With PBEsol, we obtain for CrF₃ (R3̄c, rhombohedral) (AFM stacking of FM (0001) layers) a lattice constant a of 4.943 Å, a c-axis length of 13.20 Å, a theoretical density of 3.888 g/cc and a mean nearest-neighbour (NN) spacing of 1.904 Å. In the lab, CrF3 (R-3c) shows a density of 3.8 g/cm³ (288 to 298 K). In the lab, CrF3 (trigonal, R-3c) shows a = 4.98, c = 13.22 Å.
With mBJ, we obtain for In₂Ga₃Al₃N₈ (Pm, monoclinic) (biaxially strained by -2% in the (001) plane) a directionally averaged hole effective mass (harmonic mean) of 0.844 m_0.
Calculations on LiAlBr₄ (P4̄m2, tetragonal) with PBE+D3(BJ) (remark: doubtful: the cell is unstable against strain in DFT) yield a C11 of -18.21 GPa, a C12 of 115.1 GPa, a C13 of 23.91 GPa, a C33 of 29.80 GPa and a C44 of -348.4 GPa.
With PBE, we obtain for GaAl₃N₄ (P4̄3m, cubic) (biaxially strained by +2% in the (001) plane) a static dielectric constant of 9.
Calculations on TiTaMoAl (F-43m) with LDA (VWN) (remark: doubtful) yield an average DOS within approximately ±0.2 eV of the Fermi level of 0.409 states/eV per atom and a mean Fermi velocity ⟨vF⟩ of 2.148 10⁵ m/s.
With PBEsol, we obtain for SrCaSi (Pnma) (+2% biaxial strain in the (001) plane, other dimensions held) an electron effective mass m* of 0.24 m_0.
With HSE06@PBE, we obtain for Ga₆P₄SbAs (Pm, monoclinic) a computed bandgap energy of 1.2 eV.
With PBE+D3(BJ), we obtain for ReNb₃S₄Se₄ (P3m1, trigonal) a computed bandgap energy of 0.0 eV.